Simulation summary

Calculations on the gas-phase abstraction TS for RhCl3 + H → RhCl2 + HCl (quartet path) with ωB97X-D3(BJ) yield a Rh-Cl distance (breaking bond) of 2.29 Å, a Rh-Cl Mayer bond order (breaking bond) of 0.88, a H-Cl distance (forming bond) of 1.98 Å and a H-Cl Mayer bond order (forming bond) of 0.19. Calculations on gaseous RhCl(CO)3⁻ (doublet, anion of: tricarbonylchlororhodium) with ωB97X-D3(BJ) yield a Rh-Cl distance of 2.465 Å, a shortest Rh-C distance (center to ligand) of 1.864 Å, a longest Rh-C distance (center to ligand) of 1.925 Å, a smallest C-Rh-C angle of 95 degrees, a largest C-Rh-C angle of 143 degrees and a smallest C-Rh-Cl angle of 94 degrees.